LaAuGa5 (P4/mmm), neutral V_Au center, calculated in a cell of 28 atoms by HSE06 -> D(E) averaged from about 0.4 eV below to about 0.4 eV above EF 0.341 states/eV per atom